Computed values

a free-standing (101) film of 6 cation layers cut from tetragonal (P42/nmc) ZrO2, indexed on a 3.6 × 3.6 × 5.2 Å cell, with 2 H2O taken up on each face, doped with 2 Al for Zr and 1 O vacancy per 45 Å² cell, dopants in the second cation layer
functional: LDA on r2SCAN+rVV10 geometries
remark: the same calculation in r2SCAN+rVV10 missed its lab check; includes a lasting rearrangement of the host; the doped film is only metastable with the dopants in the middle
energy of segregation from the centre of the film (negative if exothermic): -0.472 eV per Al

free-standing 6-cation-layer (0001) slab of hexagonal P-3m1 La₂O₃, 1 substitutional Al on La sites per 53 Å² cell, cation layer 2, no adsorbates, 2×2 in-plane supercell, hkl relative to a 3.9 Å × 3.9 Å × 6.1 Å cell
functional: r2SCAN+rVV10
remark: this method missed its lab check
energy of segregation from the centre of the film (negative if exothermic): -0.226 eV per Al